Simulation summary

crystal  space group  system  method  remark  result
trigonal GaPSiS  P3m1  -  PET-OMat-S+D3(BJ) (machine-learned potential)  -  volume 20.4 Å³/atom
Sc2Al  I4/mmm  -  HSE  -  volume 21.4 Å³/atom
hexagonal Hf<sub>5</sub>Zn  P-62m  -  PET-OMAD-S (machine-learned potential)  -  shear modulus (Hill average) 43.49 GPa; Young's modulus (Hill average) 113.7 GPa; elastic constant C11 154.7 GPa; elastic constant C12 67.37 GPa; elastic constant C13 66.16 GPa; elastic constant C33 174.0 GPa
monoclinic Hf<sub>2</sub>ZrIr<sub>6</sub>Pt<sub>3</sub>  C2/m  biaxially strained by -1.5% in the (001) plane  HSE  -  volume 15.1 Å³/atom
CdSnS2  P4/mmm  -  optB88-vdW  -  lowest optical phonon at the zone centre (negative if imaginary) 49.07 cm⁻¹
rhombohedral YIn<sub>3</sub>GaN<sub>5</sub>  R3m  -  r²SCAN  -  volume 15.3 Å³/atom
orthorhombic ZrMo<sub>2</sub>C<sub>2</sub>  Immm  -  GGA-PBEsol  -  electron-phonon coupling constant λ 0.930; electrons' mean free path at 300 K 3.497 nm
1T-PtTe<sub>2</sub>  -  under biaxial strain of -2.4% in the (0001) plane, other dimensions fixed  r²SCAN  -  density of states within about 0.2 eV of the Fermi level 0.384 states/eV per atom; mean Fermi velocity 5.409 10⁵ m/s; energy relative to the unstrained cell 19.80 meV/atom; mean in-plane stress, positive in tension -5.290 GPa
triclinic ordered CaBr<sub>3.5</sub>Cl<sub>0.5</sub>  P1  -  PBE0  -  theoretical band gap 3.63 eV
Sr4Ti3O10  I4/mmm  -  GGA-PBEsol  doubtful: two programs disagree under PBEsol  lowest optical phonon at the zone centre (negative if imaginary) 42.28 cm⁻¹
monoclinic ordered MgBr<sub>0.5</sub>I<sub>1.5</sub>  Pm  uniaxial strain ∥ [010]: -3%  rVV10  -  theoretical smallest direct gap 3.078 eV
tetragonal CaAu<sub>2</sub>Ge<sub>2</sub>  I4/mmm  at the lattice parameters of CaPd<sub>2</sub>Ge<sub>2</sub>  DFT-LDA  -  theoretical band gap 0.00 eV
ZrZnAg  P4/nmm  -  r²SCAN  -  resistivity times mean free path, ρλ (along c) 13.18 10⁻¹⁶ Ω m²
trigonal MgCdZnO<sub>3</sub>  P-3m1  -  r2SCAN+D4  without LO-TO splitting  top optical phonon 619 cm-1
monoclinic BaSi<sub>4</sub>O<sub>9</sub>  C2  -  GGA-PBEsol  -  lowest optical phonon at the zone centre (negative if imaginary) 39.50 cm⁻¹; mean electronic relative permittivity 3.153; long-wavelength refractive index (mean over directions) 1.776
tetragonal BeCu<sub>2</sub>SiS<sub>4</sub>  I-42m  -  PBEsol+D3  -  theoretical band gap 1.47 eV